Simulation summary

Th3BC (No. 12) by r2SCAN -> E_form -0.33 eV atom⁻¹
BaGe6 (Cmcm) by r2SCAN -> E_form -0.18 eV atom⁻¹